Computed values

Mg3Ba (0001) (No. 194) (8.0 Å film) was studied in HSE06, where its theoretical VBM–CBM gap equals 0.00 eV. The (001) surface of La2GaTe (Cmcm) (8.7 Å film) was studied in r2SCAN+SOC, where its WF equals 2.83 eV. Al3Ga5As6Sb2 (No. 6) was studied in PBEsol, where its theoretical widest band gap in the vicinity of the Fermi level equals 0.439 eV and its theoretical energy of the lowest unoccupied state relative to the highest occupied state equals 0.439 eV. Within PBEsol, GaPt4Sc5 (No. 123) is found to have a V/N of 17.5 Å3/atom. Within r2SCAN+SOC, tI32-BaGe3 (remark: doubtful: it includes the strain energy of another functional's geometry) is found to have a formation enthalpy of -0.33 eV per atom. Within PET-OMat-S (machine-learned potential), Ni8Hf (No. 139) is found to have a VRH shear modulus G of 77.81 GPa, a Young's modulus (Voigt–Reuss–Hill average) of 205.3 GPa, a single-crystal elastic constant C11 of 318.1 GPa, a single-crystal elastic constant C12 of 92.54 GPa, a single-crystal elastic constant C13 of 157.1 GPa and a single-crystal elastic constant C33 of 253.6 GPa. Within r2SCAN, a Mo atom occupying a Ge lattice site (Mo_Ge) in rutile germanium(IV) oxide (No. 136) (1 in 16) (remark: doubtful: differences from other cells or methods may come from unequal k-meshes, smearings or other settings) is found to have a largest atomic spin magnetic moment of 1.217 Bohr magnetons. Within r2SCAN, a Mo atom occupying a Ta lattice site (Mo_Ta) (next to 3 Ge, 5 Si, 2 Ta and 2 Ti) in Ti6Ta2Si5Ge3 (No. 6) (1 in 4) is found to have a N(E) within ~0.4 eV of E_F of 0.551 states/eV per atom. Within HSE06, Cu2Pd3Mg (10-10) (No. 164) (3.7 Å film) (remark: doubtful: the k-mesh, or the interpolation on it, may be too coarse) is found to have a WF of 4.55 eV. Within r2SCAN, the neutral Sn vacancy (V_Sn) in SnGaRu2Sc4 (No. 166) (32-atom cell) is found to have a N(E) within ~0.4 eV of E_F of 0.498 states/eV per atom. Within HISS, the neutral Al vacancy (V_Al) (site 1 of 2) in TiZrAl4O10 (No. 38) (48-atom cell) is found to have a theoretical widest band gap in the vicinity of the Fermi level of 3.587 eV, a theoretical energy of the lowest unoccupied state relative to the highest occupied state of 3.587 eV, a total spin magnetic moment of the cell of 3 Bohr magnetons and a largest atomic spin magnetic moment of 0.801 Bohr magnetons. Within r2SCAN+D3(BJ), a Bi atom occupying a S lattice site (Bi_S) in orthorhombic silicon(IV) sulfide (1 in 32) is found to have a total spin magnetic moment of the cell of 1 Bohr magnetons and a largest atomic spin magnetic moment of 0.324 Bohr magnetons. Neutral antisite Sb on the Al sublattice (Sb_Al) (site 2 of 2) in Al3GaSb4 (No. 25) (32-atom cell, from the pure elements) was studied in r2SCAN, where its defect formation enthalpy ΔH_f equals 2.05 eV. GaIn2Sr4 (No. 166) was studied in BEEF-vdW, where its N(E) within ~0.2 eV of E_F equals 0.943 states/eV per atom. Within PBEsol, CuPdSc (100) (No. 63) (6.4 Å film) is found to have a surface energy γ of 1.61 J m-2. Within PBEsol, the neutral Au vacancy (V_Au) in SnAuBa (No. 44) (24-atom cell, from the pure elements) is found to have a defect formation enthalpy ΔH_f of 1.35 eV. Within r2SCAN+D4, Al2NP (Cm) is found to have a formation enthalpy of -0.97 eV per atom. A (001)-oriented film of Sn4Ir4In2Ca (about 14 Å thick (on the ordered crystal's own axes)) was studied in MS-B86bl, where its N(E) within ~0.2 eV of E_F equals 0.446 states/eV per atom. Within HSE06, Zr substituting for In in InTe (Fm-3m) (1 in 16) (remark: doubtful: it includes the strain energy of another functional's geometry) is found to have a ΔE_sub of -1.16 eV. Ni2PtFe3 (110) (No. 123) (3.6 Å film) was studied in PBEsol+DMFT, where its theoretical VBM–CBM gap equals 0.00 eV. Zn4YSr3 (No. 123) was studied in r2SCAN+D3(BJ)-ATM, where its N(E) within ~0.2 eV of E_F equals 0.673 states/eV per atom. Within r2SCAN, Mo2Nb6Hf (No. 12) is found to have a shortest interatomic distance of 2.720 Å. Within MACE-MPA-0 (machine-learned potential), TiHfSi (No. 62) is found to have a lowest zone-centre optic mode frequency (negative when imaginary) of 80.89 1/cm. Within r2SCAN+D3(BJ), Ba3CaLa2N4 (Pm) is found to have an average nearest-neighbor distance around Ca (CN = 3) of 2.470 Å and an average nearest-neighbor distance around Ba (CN = 3) of 2.686 Å.